Relaxed structures from a DFT study of interstitial H near the interface of amorphous HfO2 on amorphous SiO2

They can include metastable forms and reference structures, such as a clean host or a free molecule. Learned potentials proposed many of the starting structures, and made any amorphous part.

A periodic cell (HHf40O150Si35, charge +1), relaxed in r2SCAN:
226
Lattice="11 0 0 0 11 0 0 0 24.3671" pbc="T T T"
O 7.031 3.696 0.073
Hf 8.032 7.366 0.13
Si 7.984 2.375 0.174
Hf 3.305 10.757 0.213
O 1.184 3.274 0.551
O 0.799 8.716 0.557
O 7.016 1.264 0.93
Hf 4.329 7.595 0.89
O 9.3 2.803 1.07
Hf 10.591 4.621 1.133
O 6.24 8.023 1.216
O 1.62 0.264 1.271
Hf 10.807 10.374 1.345
O 9.034 8.715 1.398
O 8.71 5.839 1.476
Hf 7.253 10.087 1.476
O 3.98 0.891 1.853
O 3.429 9.276 1.863
O 9.014 0.142 1.974
Hf 2.233 2.111 2.035
O 0.646 5.871 2.277
O 4.162 3.377 2.505
O 3.433 6.707 2.471
Hf 5.649 1.952 2.672
O 0.159 1.441 2.929
O 5.816 10.793 2.92
O 7.363 3.023 2.961
O 0.192 9.13 2.995
Hf 9.222 1.886 3.085
O 9.803 4.134 3.221
Hf 7.888 4.976 3.173
Hf 1.616 7.628 3.204
O 7.533 9.141 3.304
O 1.541 3.487 3.388
Hf 9.327 8.284 3.404
Hf 3.703 10.454 3.482
O 5.96 5.512 3.608
Hf 3.988 5.081 3.651
O 2.535 1.012 3.885
Hf 0.38 4.98 4.322
O 8.324 6.663 4.326
O 8.157 0.595 4.352
O 10.896 7.087 4.397
O 2.729 8.759 4.463
O 5.379 1.696 4.622
O 2.18 5.979 4.595
Hf 6.644 10.115 4.833
Hf 1.092 1.968 4.93
O 9.967 2.326 5.162
O 4.654 10.189 5.214
O 3.892 3.896 5.323
O 9.28 9.085 5.314
O 7.604 4.416 5.426
O 6.129 8.189 5.438
Hf 6.528 6.236 5.645
O 4.468 6.3 5.569
O 0.266 0.163 5.673
O 1.273 3.849 5.817
O 10.169 5.273 6.034
Hf 9.182 0.343 6.061
Hf 4.102 8.374 6.12
Hf 9.799 7.277 6.204
Hf 4.475 2.209 6.312
O 2.452 1.606 6.532
Hf 9.034 3.612 6.543
Hf 2.75 5.152 6.573
O 7.27 10.655 6.69
O 8.017 6.766 7.053
O 0.447 7.985 7.119
O 8.364 1.824 7.156
Hf 0.778 10.021 7.189
O 2.736 9.703 7.343
O 4.861 0.575 7.538
O 3.159 7.008 7.473
O 5.918 2.894 7.612
O 9.768 10.293 7.75
O 3.405 3.68 7.942
O 5.056 8.766 7.886
O 10.99 3.018 8.008
O 1.262 5.484 8.05
O 5.793 5.761 8.11
Hf 6.752 0.958 8.217
Hf 1.801 2.16 8.346
O 8.79 4.241 8.479
O 0.864 0.415 8.649
Hf 1.662 7.404 8.794
Hf 7.765 6.036 8.949
Hf 3.987 10.344 8.934
Hf 5.083 4.015 9.233
Hf 10.796 4.622 9.19
O 9.789 6.483 9.233
Hf 4.894 7.382 9.327
O 3.269 1.277 9.499
O 8.402 1.118 9.647
O 0.396 8.923 9.57
O 6.07 10.458 9.594
O 3.162 8.492 9.67
Hf 10.072 10.788 9.713
O 6.928 7.617 9.793
O 3.818 5.813 10.017
O 5.9 2.24 10.098
O 1.424 3.422 10.243
O 6.863 4.623 10.194
H 2.441 3.359 10.428
O 1.072 6.259 10.523
Hf 7.986 2.923 10.554
O 9.043 9.272 10.657
O 9.89 3.682 10.866
Hf 10.376 7.669 10.883
O 3.759 3.622 10.988
Hf 7.033 9.366 10.999
O 10.811 0.884 11.142
O 5.112 8.335 11.294
O 3.896 10.591 11.272
Hf 4.192 1.64 11.393
Hf 2.599 5.272 11.6
Hf 0.259 2.566 11.938
O 8.933 6.625 11.862
Si 4.176 9.306 12.216
O 7.315 10.895 12.182
O 2.336 1.845 12.342
O 7.869 2.439 12.416
O 0.347 7.865 12.559
O 5.429 1.601 12.907
O 1.086 4.363 12.962
O 7.247 8.202 12.981
O 2.895 8.716 12.997
Si 6.997 1.212 13.053
O 3.544 6.029 13.101
Si 8.37 7.028 13.302
O 5.205 9.736 13.428
O 0.326 1.945 13.824
Si 1.853 1.43 13.869
O 1.922 10.86 14.026
O 7.705 5.815 14.128
Si 0.044 7.6 14.116
Si 6.197 8.708 14.178
O 9.685 4.167 14.255
O 9.439 7.757 14.285
Si 0.281 4.569 14.432
Si 2.271 9.351 14.372
Si 4.385 6.095 14.484
O 5.424 7.349 14.536
O 7.439 0.97 14.588
O 5.094 4.643 14.648
O 0.469 6.151 14.644
O 2.836 2.162 14.893
O 0.934 8.658 14.931
Si 8.429 4.758 15.134
O 7.106 9.441 15.29
O 3.373 9.296 15.54
Si 7.728 10.903 15.749
O 7.259 3.805 15.759
O 0.751 3.903 15.822
O 3.502 6.304 15.835
Si 5.643 3.907 16
O 9.293 10.962 16.191
O 4.989 2.444 16.271
Si 3.436 2 16.39
O 9.152 5.487 16.38
O 3.12 0.517 16.917
O 0.375 1.459 16.86
Si 3.41 9.943 17.018
O 6.97 0.301 17.111
Si 0.949 2.974 17.131
O 5.11 4.804 17.263
Si 4.229 6.181 17.291
Si 10.06 0.685 17.437
O 2.555 2.951 17.366
O 5.326 7.337 17.55
O 4.883 9.849 17.565
Si 8.986 5.749 17.961
O 2.459 9.083 17.992
O 9.202 1.84 18.216
O 7.675 6.586 18.226
Si 6.225 10.383 18.191
O 3.103 6.455 18.423
O 0.214 3.494 18.485
O 10.265 6.572 18.486
O 7.039 9.047 18.609
O 10.39 10.587 18.585
Si 6.488 7.526 18.658
O 8.765 4.365 18.752
Si 9.731 3.125 19.062
Si 2.639 7.887 19.079
O 5.947 0.269 19.494
O 1.238 7.669 19.787
Si 10.699 7.255 19.879
O 5.972 7.104 20.139
Si 9.886 10.213 20.086
O 3.709 8.385 20.205
O 9.858 8.604 20.212
O 8.414 10.794 20.401
Si 7.004 0.527 20.673
O 9.679 2.877 20.676
O 7.195 2.114 20.79
O 10.484 6.178 21.08
Si 4.759 7.548 21.119
O 10.899 10.89 21.162
Si 8.356 2.865 21.622
O 3.941 6.283 21.709
O 7.813 4.336 22.006
O 6.334 10.976 22.026
O 5.416 8.49 22.284
Si 0.416 0.33 22.618
O 0.98 1.868 22.584
Si 10.654 6.579 22.643
O 1.028 7.501 22.621
O 5.197 4.218 22.665
O 2.583 4.115 22.764
Si 3.872 5.137 22.869
O 1.722 10.284 22.949
O 8.534 2.051 23.035
Si 6.138 9.743 23.015
Si 6.683 4.633 23.142
O 9.412 7.452 23.132
Si 1.954 2.809 23.494
Si 1.589 8.676 23.537
O 6.76 6.165 23.563
O 10.759 5.332 23.685
O 10.433 0.026 23.837
O 3.186 8.617 23.84
O 7.511 9.359 23.792
O 3.077 1.807 24.112
O 3.92 5.909 24.283
O 5.265 10.28 24.294

A periodic cell (HHf40O150Si35, charge +1), relaxed in r2SCAN:
226
Lattice="11 0 0 0 11 0 0 0 24.3671" pbc="T T T"
O 7.032 3.724 0.061
Hf 8.018 7.391 0.105
Si 7.979 2.401 0.169
Hf 3.28 10.775 0.25
O 0.78 8.708 0.523
O 1.17 3.301 0.574
O 7.017 1.288 0.932
Hf 4.312 7.608 0.915
O 9.294 2.838 1.064
Hf 10.589 4.666 1.145
O 6.224 8.034 1.199
O 1.579 0.276 1.298
Hf 10.782 10.343 1.293
O 9.033 8.749 1.37
O 8.699 5.887 1.476
Hf 7.251 10.123 1.462
O 3.953 0.906 1.887
O 3.397 9.291 1.903
O 9.034 0.172 1.966
Hf 2.202 2.133 2.071
O 0.643 5.917 2.294
O 4.169 3.39 2.514
O 3.424 6.723 2.501
Hf 5.646 1.973 2.695
O 0.191 1.58 2.95
O 5.811 10.808 2.924
O 7.365 3.045 2.964
O 0.182 9.143 2.977
Hf 9.237 1.927 3.068
O 9.802 4.184 3.22
Hf 7.867 5.009 3.165
Hf 1.628 7.671 3.232
O 7.52 9.145 3.263
O 1.605 3.569 3.431
Hf 9.316 8.292 3.377
Hf 3.701 10.49 3.514
O 5.941 5.512 3.613
Hf 3.961 5.079 3.67
O 2.536 1.053 3.945
O 8.143 0.627 4.325
Hf 0.371 5.041 4.336
O 8.321 6.679 4.327
O 10.888 7.134 4.407
O 2.718 8.805 4.51
O 5.342 1.705 4.633
O 2.171 6.034 4.636
Hf 6.666 10.104 4.821
Hf 1.097 2.048 4.97
O 9.956 2.377 5.153
O 4.673 10.189 5.232
O 3.859 3.892 5.35
O 9.207 9.12 5.275
O 7.594 4.434 5.409
O 6.136 8.179 5.426
O 0.223 0.224 5.562
O 4.471 6.292 5.57
Hf 6.531 6.225 5.681
O 1.254 3.926 5.854
Hf 9.152 0.388 6.037
O 10.159 5.33 6.054
Hf 4.138 8.361 6.118
Hf 9.786 7.348 6.195
Hf 4.422 2.18 6.333
Hf 9.025 3.642 6.51
O 2.378 1.593 6.627
Hf 2.756 5.158 6.601
O 7.277 10.664 6.68
O 0.422 8.169 7.047
O 8.336 1.859 7.136
O 8.033 6.8 7.067
Hf 0.815 10.23 7.123
O 4.845 0.543 7.543
O 3.236 6.993 7.494
O 2.675 9.563 7.471
O 5.879 2.868 7.587
O 9.832 10.363 7.714
O 5.07 8.76 7.887
O 0.003 3.014 7.958
O 3.393 3.687 7.96
O 5.842 5.748 8.069
Hf 6.747 0.977 8.215
O 1.266 5.613 8.156
O 8.765 4.23 8.447
Hf 1.849 2.25 8.536
Hf 1.706 7.689 8.627
O 0.884 0.478 8.685
Hf 7.783 6.032 8.957
Hf 4.044 10.328 8.988
Hf 10.724 4.524 9.169
Hf 5.117 4.002 9.258
O 9.823 6.461 9.253
Hf 4.901 7.345 9.324
O 3.326 1.262 9.529
O 8.42 1.105 9.626
H 1.496 5.805 9.636
O 0.402 8.987 9.614
O 6.092 10.443 9.599
O 3.209 8.486 9.715
Hf 10.101 10.811 9.713
O 6.935 7.611 9.774
O 3.911 5.723 9.998
O 5.964 2.184 10.056
O 6.885 4.607 10.191
O 1.371 3.556 10.252
O 1.291 6.314 10.495
Hf 7.953 2.872 10.591
O 9.059 9.268 10.652
Hf 10.37 7.676 10.847
O 9.824 3.699 10.87
Hf 7.047 9.341 11.006
O 10.82 0.941 11.117
O 4.034 3.602 11.076
O 5.142 8.297 11.291
O 3.923 10.554 11.274
Hf 4.213 1.625 11.421
Hf 2.721 5.025 11.58
O 8.91 6.623 11.804
Hf 0.281 2.639 11.896
Si 4.191 9.258 12.209
O 7.342 10.867 12.187
O 2.376 1.896 12.326
O 7.857 2.414 12.456
O 0.373 7.716 12.509
O 5.439 1.534 12.937
O 1.098 4.361 12.988
O 7.253 8.172 12.975
O 2.904 8.665 12.973
Si 7.008 1.166 13.08
O 3.579 5.913 13.084
Si 8.372 6.989 13.264
O 5.213 9.689 13.429
Si 1.869 1.435 13.837
O 0.346 1.937 13.776
O 1.992 10.86 13.948
O 7.713 5.771 14.087
Si 0.064 7.55 14.079
O 9.457 7.71 14.23
Si 6.203 8.658 14.179
O 9.709 4.161 14.274
Si 2.276 9.342 14.325
Si 0.304 4.559 14.458
Si 4.401 6.029 14.47
O 5.431 7.296 14.524
O 7.455 0.917 14.608
O 5.125 4.587 14.657
O 0.495 6.139 14.7
O 0.905 8.684 14.84
O 2.843 2.151 14.886
Si 8.436 4.746 15.13
O 7.117 9.385 15.294
O 3.35 9.255 15.515
O 7.285 3.776 15.769
O 0.763 3.874 15.842
O 3.522 6.249 15.826
Si 7.75 10.842 15.759
Si 5.667 3.862 16.011
O 9.319 10.91 16.186
O 5.009 2.398 16.273
Si 3.45 1.966 16.377
O 9.122 5.522 16.369
O 3.125 0.479 16.886
O 0.391 1.422 16.854
Si 3.415 9.906 16.988
O 7.007 0.243 17.126
Si 0.971 2.933 17.139
O 5.124 4.76 17.271
Si 4.239 6.136 17.287
Si 10.076 0.649 17.428
O 2.577 2.907 17.369
O 4.898 9.816 17.517
O 5.336 7.292 17.56
Si 8.986 5.733 17.959
O 2.47 9.051 17.973
O 9.218 1.805 18.207
Si 6.223 10.34 18.189
O 7.676 6.545 18.293
O 3.108 6.423 18.412
O 0.242 3.444 18.5
O 10.265 6.558 18.483
O 7.021 9.007 18.641
O 10.397 10.555 18.583
O 8.791 4.328 18.716
Si 6.478 7.484 18.688
Si 9.747 3.09 19.052
Si 2.644 7.858 19.061
O 5.938 0.24 19.483
O 1.241 7.646 19.768
Si 10.701 7.243 19.874
Si 9.889 10.203 20.085
O 5.951 7.07 20.167
O 3.705 8.372 20.19
O 9.87 8.594 20.222
O 8.413 10.778 20.402
Si 6.998 0.512 20.658
O 9.675 2.859 20.669
O 7.193 2.1 20.768
O 10.483 6.173 21.083
Si 4.74 7.548 21.13
O 10.909 10.902 21.144
Si 8.345 2.856 21.606
O 3.908 6.301 21.739
O 7.798 4.329 21.976
O 6.318 10.986 22.018
O 5.391 8.509 22.284
Si 0.418 0.344 22.602
O 0.975 1.885 22.596
Si 10.656 6.603 22.638
O 1.034 7.521 22.59
O 5.187 4.235 22.663
O 2.576 4.129 22.795
Si 3.864 5.15 22.891
O 1.726 10.302 22.95
O 8.521 2.06 23.031
Si 6.108 9.764 23.015
Si 6.682 4.645 23.119
O 9.416 7.482 23.123
Si 1.939 2.824 23.521
O 6.774 6.181 23.523
Si 1.592 8.688 23.518
O 10.764 5.371 23.697
O 10.418 0.029 23.802
O 7.487 9.384 23.788
O 3.179 8.632 23.863
O 3.054 1.819 24.146
O 3.93 5.919 24.309
O 5.242 10.311 24.296

A periodic cell (HHf40O150Si35, charge +1), relaxed in r2SCAN:
226
Lattice="11 0 0 0 11 0 0 0 24.3671" pbc="T T T"
O 7.02 3.695 0.102
Si 7.983 2.381 0.2
Hf 8.039 7.361 0.156
Hf 3.288 10.763 0.222
O 0.789 8.699 0.538
O 1.196 3.271 0.57
O 7.013 1.258 0.942
Hf 4.347 7.626 0.875
O 9.301 2.811 1.094
Hf 10.602 4.629 1.141
O 1.596 0.261 1.274
O 6.259 8.03 1.258
Hf 10.791 10.346 1.32
O 9.043 8.719 1.416
O 8.729 5.822 1.476
Hf 7.258 10.082 1.493
O 3.958 0.886 1.875
O 3.388 9.264 1.88
O 9.028 0.152 1.981
Hf 2.201 2.096 2.069
O 0.652 5.886 2.285
O 3.464 6.715 2.446
O 4.188 3.376 2.484
Hf 5.656 1.941 2.679
O 5.81 10.783 2.918
O 0.187 1.474 2.958
O 7.373 3.014 2.978
O 0.214 9.135 2.987
Hf 9.251 1.89 3.103
O 9.829 4.138 3.242
Hf 7.913 4.96 3.182
Hf 1.65 7.647 3.182
O 7.565 9.175 3.334
O 1.57 3.5 3.417
Hf 9.353 8.303 3.434
Hf 3.695 10.453 3.5
Hf 4.028 5.079 3.587
O 5.99 5.527 3.587
O 2.544 1.019 3.937
Hf 0.395 5.009 4.329
O 8.345 6.676 4.316
O 8.182 0.611 4.367
O 10.934 7.107 4.427
O 2.227 5.98 4.545
O 2.736 8.757 4.477
O 5.385 1.673 4.63
Hf 6.644 10.151 4.845
Hf 1.118 1.998 4.991
O 10.002 2.346 5.193
O 4.648 10.198 5.229
O 3.968 3.91 5.289
O 9.322 9.097 5.337
O 7.653 4.44 5.424
O 6.149 8.219 5.443
O 4.506 6.322 5.564
Hf 6.57 6.271 5.615
O 0.29 0.176 5.698
O 1.317 3.918 5.828
Hf 9.203 0.35 6.079
O 10.216 5.303 6.086
Hf 4.112 8.386 6.141
Hf 9.829 7.301 6.244
Hf 4.463 2.193 6.325
Hf 2.845 5.176 6.459
O 2.436 1.672 6.611
Hf 9.069 3.627 6.577
O 7.291 10.661 6.696
O 8.022 6.774 7.057
O 8.376 1.836 7.16
O 0.455 7.987 7.191
Hf 0.799 10.054 7.23
O 3.062 7.036 7.397
O 2.754 9.728 7.376
O 4.883 0.564 7.534
O 5.906 2.888 7.599
O 9.784 10.301 7.768
O 3.41 3.729 7.924
O 5.055 8.719 7.922
O 10.967 3.078 8.008
O 5.766 5.774 8.147
Hf 6.772 0.975 8.227
O 1.394 5.398 8.188
Hf 1.798 2.243 8.485
O 8.732 4.218 8.513
O 0.858 0.472 8.665
H 2.113 5.071 8.767
Hf 1.698 7.483 8.88
Hf 7.74 6.032 8.952
Hf 4.026 10.368 8.957
Hf 5.083 4.005 9.23
O 9.763 6.466 9.249
Hf 10.69 4.569 9.314
Hf 4.89 7.369 9.377
O 3.304 1.3 9.498
O 0.414 8.953 9.605
O 6.09 10.446 9.586
O 8.411 1.128 9.659
O 3.178 8.531 9.691
Hf 10.065 10.809 9.734
O 6.923 7.597 9.836
O 3.637 5.839 9.895
O 5.932 2.205 10.06
O 6.832 4.634 10.22
O 1.343 3.539 10.28
O 1.025 6.291 10.527
Hf 7.9 2.903 10.607
O 9.035 9.277 10.653
O 9.792 3.684 10.927
Hf 10.369 7.671 10.91
O 3.961 3.68 11.009
Hf 7.035 9.368 11.017
O 10.833 0.901 11.137
O 5.104 8.339 11.307
O 3.888 10.603 11.264
Hf 4.154 1.693 11.4
Hf 2.541 5.073 11.513
Hf 0.252 2.599 11.928
O 8.951 6.641 11.924
Si 4.163 9.324 12.218
O 7.305 10.915 12.171
O 2.34 1.912 12.351
O 7.798 2.454 12.473
O 0.311 7.957 12.581
O 5.379 1.577 12.916
O 1.011 4.362 12.977
O 3.466 5.925 13.02
O 7.244 8.227 13.001
O 2.909 8.705 13.022
Si 6.943 1.199 13.075
Si 8.372 7.067 13.352
O 5.197 9.759 13.422
O 0.306 1.907 13.799
Si 1.842 1.445 13.867
O 2 10.878 14.008
Si 0.035 7.654 14.136
O 7.685 5.873 14.186
Si 6.143 8.688 14.173
O 9.635 4.184 14.256
O 9.431 7.817 14.331
Si 0.225 4.603 14.436
Si 4.306 6.055 14.394
O 5.339 7.324 14.423
Si 2.303 9.365 14.393
O 7.374 0.926 14.603
O 5.05 4.625 14.611
O 0.426 6.184 14.637
O 2.786 2.208 14.905
O 0.953 8.691 14.953
Si 8.389 4.766 15.151
O 7.018 9.397 15.331
O 3.392 9.31 15.582
O 7.208 3.812 15.751
O 0.695 3.918 15.817
O 3.447 6.304 15.761
Si 7.626 10.871 15.779
Si 5.591 3.924 15.98
O 4.931 2.471 16.291
O 9.181 10.943 16.255
Si 3.379 2.027 16.4
O 9.132 5.446 16.411
O 3.069 0.534 16.902
O 0.28 1.474 16.854
O 6.807 0.305 17.093
Si 0.875 2.985 17.124
Si 3.34 9.964 17.062
O 5.064 4.848 17.224
Si 4.188 6.227 17.213
O 2.478 2.953 17.381
O 5.297 7.384 17.445
Si 9.983 0.693 17.46
O 4.74 9.867 17.779
Si 8.925 5.744 17.979
O 2.336 9.106 17.99
O 7.612 6.594 18.186
Si 6.147 10.404 18.238
O 9.127 1.843 18.252
O 3.082 6.508 18.362
O 0.137 3.513 18.473
O 10.193 6.577 18.508
Si 6.429 7.552 18.592
O 7.001 9.069 18.578
O 10.348 10.601 18.604
O 8.691 4.376 18.798
Si 9.67 3.137 19.078
Si 2.58 7.904 19.061
O 5.952 0.297 19.548
O 1.199 7.621 19.782
Si 10.655 7.248 19.893
O 5.892 7.128 20.065
Si 9.87 10.22 20.108
O 3.633 8.397 20.209
O 9.844 8.612 20.24
O 8.404 10.795 20.459
Si 7.003 0.544 20.727
O 9.666 2.892 20.695
O 7.188 2.131 20.841
O 10.445 6.172 21.097
Si 4.714 7.565 21.088
O 10.905 10.905 21.159
Si 8.356 2.884 21.656
O 3.931 6.286 21.699
O 7.818 4.355 22.048
O 6.324 10.996 22.08
O 5.407 8.497 22.25
Si 0.413 0.339 22.617
O 0.973 1.878 22.6
O 1.026 7.501 22.603
O 5.196 4.232 22.68
Si 10.654 6.577 22.652
O 2.587 4.12 22.784
Si 3.87 5.152 22.87
Si 6.126 9.73 23.025
O 1.714 10.29 22.952
O 8.545 2.066 23.065
Si 6.677 4.641 23.174
O 9.42 7.449 23.163
Si 1.96 2.809 23.508
Si 1.585 8.675 23.522
O 6.747 6.173 23.604
O 10.778 5.331 23.692
O 10.419 0.022 23.825
O 3.179 8.627 23.833
O 7.5 9.343 23.802
O 3.081 1.792 24.104
O 3.922 5.938 24.277
O 5.245 10.227 24.319

A periodic cell (HHf40O150Si35, charge +2, net moment 1 μB), relaxed in r2SCAN:
226
Lattice="11 0 0 0 11 0 0 0 24.3671" pbc="T T T"
O 7.014 3.65 0.124
Hf 8.02 7.342 0.13
Si 8.001 2.346 0.186
Hf 3.243 10.707 0.244
O 0.78 8.607 0.486
O 1.184 3.265 0.628
O 7.045 1.203 0.925
Hf 4.337 7.583 0.898
O 9.316 2.792 1.083
Hf 10.57 4.639 1.108
Hf 10.764 10.214 1.227
O 1.527 0.225 1.308
O 6.246 8.022 1.286
O 8.721 5.749 1.385
O 9.041 8.672 1.428
Hf 7.283 10.059 1.499
O 3.925 0.821 1.891
O 3.341 9.211 1.909
O 9.1 0.136 1.991
Hf 2.201 2.06 2.087
O 0.611 5.882 2.33
O 4.153 3.299 2.423
O 3.432 6.675 2.474
Hf 5.659 1.897 2.625
O 7.389 2.933 2.95
O 5.822 10.772 2.903
O 0.262 1.636 3.031
O 0.231 9.097 2.973
Hf 9.282 1.877 3.103
Hf 7.857 4.899 3.073
O 9.813 4.133 3.237
Hf 1.688 7.657 3.236
O 7.618 9.222 3.359
Hf 3.928 4.968 3.544
O 5.915 5.431 3.505
Hf 9.374 8.297 3.48
Hf 3.698 10.427 3.515
O 1.754 3.6 3.567
O 2.546 0.989 3.957
O 8.276 6.65 4.131
Hf 0.336 5.059 4.308
O 8.242 0.604 4.392
O 10.922 7.12 4.507
O 2.758 8.765 4.52
O 5.401 1.691 4.59
O 2.214 5.998 4.621
Hf 6.669 10.201 4.846
Hf 1.105 1.916 5.025
O 10.022 2.337 5.214
O 4.672 10.248 5.237
O 4 3.96 5.324
O 7.64 4.436 5.33
Hf 6.605 6.319 5.441
O 6.179 8.276 5.409
O 9.329 9.028 5.413
O 4.557 6.384 5.614
O 0.324 0.131 5.732
O 1.328 3.91 5.803
Hf 9.236 0.336 6.127
O 10.223 5.294 6.085
Hf 4.173 8.454 6.191
Hf 4.499 2.198 6.295
Hf 9.878 7.303 6.384
Hf 9.017 3.64 6.527
Hf 2.958 5.301 6.498
O 2.482 1.717 6.613
O 7.325 10.665 6.71
O 7.962 6.704 6.989
O 8.421 1.837 7.182
O 0.547 7.98 7.246
O 2.829 9.821 7.338
Hf 0.866 10.035 7.295
O 4.932 0.607 7.525
O 3.157 7.098 7.491
O 5.956 2.902 7.571
O 9.829 10.294 7.806
O 0.063 3.151 7.868
O 3.429 3.803 7.95
O 5.112 8.775 7.954
O 1.407 5.445 8.119
Hf 6.816 0.98 8.242
O 5.661 5.771 8.319
Hf 1.844 2.269 8.51
O 8.763 4.249 8.45
O 0.906 0.498 8.697
H 2.082 5.028 8.694
Hf 7.694 6.037 8.937
Hf 1.762 7.456 9.008
Hf 4.071 10.44 8.978
O 9.729 6.538 9.091
Hf 5.149 3.935 9.207
Hf 10.69 4.623 9.25
Hf 4.862 7.43 9.403
O 3.379 1.384 9.503
O 0.434 8.942 9.648
O 6.122 10.482 9.592
O 8.457 1.124 9.672
O 3.177 8.69 9.682
O 6.917 7.62 9.828
Hf 10.103 10.809 9.777
O 3.358 6.133 9.996
O 5.98 2.193 10.068
O 1.34 3.543 10.233
O 6.899 4.594 10.208
O 0.842 6.189 10.491
Hf 7.942 2.88 10.647
O 9.034 9.301 10.672
O 9.809 3.716 10.866
Hf 10.304 7.646 10.874
O 3.981 3.783 10.953
Hf 7.039 9.39 11.035
O 10.853 0.931 11.161
O 5.094 8.403 11.307
O 3.934 10.698 11.295
Hf 4.165 1.773 11.442
Hf 2.506 5.111 11.539
O 8.858 6.629 11.843
Hf 0.251 2.65 11.922
Si 4.163 9.389 12.23
O 7.283 10.934 12.194
O 2.351 2.009 12.359
O 7.86 2.448 12.514
O 0.308 7.843 12.52
O 5.41 1.662 12.93
O 0.983 4.408 12.978
O 3.447 5.94 13.047
O 7.202 8.226 12.988
O 2.877 8.759 12.97
Si 6.959 1.22 13.113
Si 8.319 7.042 13.297
O 5.181 9.78 13.459
O 0.305 1.961 13.792
Si 1.839 1.499 13.869
O 1.995 10.929 13.95
O 7.647 5.846 14.135
Si 0.011 7.636 14.09
O 9.404 7.785 14.246
Si 6.132 8.696 14.193
O 9.629 4.206 14.254
Si 2.25 9.407 14.341
Si 4.291 6.063 14.423
Si 0.214 4.625 14.457
O 5.323 7.337 14.456
O 7.355 0.931 14.641
O 5.032 4.629 14.626
O 0.425 6.205 14.677
O 2.792 2.228 14.916
O 0.876 8.752 14.853
Si 8.365 4.775 15.135
O 7.044 9.396 15.329
O 3.312 9.313 15.543
O 7.198 3.814 15.746
O 0.692 3.93 15.827
O 3.429 6.301 15.788
Si 7.675 10.859 15.79
Si 5.582 3.918 15.988
O 9.249 10.949 16.192
O 4.94 2.454 16.297
Si 3.383 2.025 16.413
O 9.097 5.488 16.382
O 3.047 0.534 16.904
O 0.313 1.481 16.852
Si 3.351 9.963 17.023
Si 0.89 2.995 17.134
O 6.949 0.268 17.162
O 5.049 4.832 17.237
Si 4.152 6.197 17.246
Si 10.008 0.693 17.432
O 2.493 2.968 17.388
O 5.236 7.368 17.523
O 4.818 9.891 17.589
Si 8.903 5.751 17.958
O 2.408 9.099 18.003
O 9.15 1.843 18.222
O 7.571 6.567 18.185
Si 6.167 10.376 18.236
O 3.03 6.461 18.386
O 0.151 3.516 18.484
O 10.163 6.602 18.479
Si 6.396 7.508 18.643
O 10.34 10.588 18.575
O 6.953 9.026 18.66
O 8.698 4.372 18.764
Si 9.673 3.135 19.058
Si 2.579 7.882 19.067
O 5.909 0.265 19.542
O 1.171 7.661 19.759
Si 10.632 7.263 19.865
O 5.887 7.049 20.119
Si 9.857 10.224 20.081
O 3.636 8.347 20.227
O 9.815 8.618 20.237
O 8.397 10.817 20.433
Si 6.975 0.526 20.71
O 9.637 2.886 20.676
O 7.15 2.115 20.845
O 10.421 6.169 21.059
Si 4.705 7.515 21.12
O 10.914 10.903 21.122
Si 8.334 2.865 21.639
O 3.909 6.254 21.753
O 7.797 4.33 22.065
O 6.321 10.962 22.071
O 5.398 8.46 22.277
O 1.031 7.467 22.544
Si 0.403 0.306 22.591
O 0.95 1.849 22.645
Si 10.652 6.551 22.613
O 5.176 4.186 22.718
O 2.57 4.082 22.827
Si 3.854 5.111 22.909
O 1.71 10.255 22.95
O 8.549 2.046 23.05
Si 6.099 9.713 23.03
Si 6.659 4.601 23.194
O 9.421 7.411 23.163
Si 1.595 8.621 23.478
Si 1.931 2.783 23.554
O 6.716 6.135 23.633
O 10.806 5.308 23.659
O 3.176 8.581 23.844
O 7.475 9.326 23.819
O 10.387 10.945 23.77
O 3.033 1.76 24.179
O 3.911 5.887 24.327
O 5.202 10.222 24.31
